PBEsol run on monoclinic Ti₁₀CdIn [#12] (remark: without LO-TO splitting) finished: highest zone-center phonon frequency = 256 cm-1
vdW-DF3-opt1 run on tetragonal PtNiRu₂ [#123] finished: volume = 13.2 Å³/atom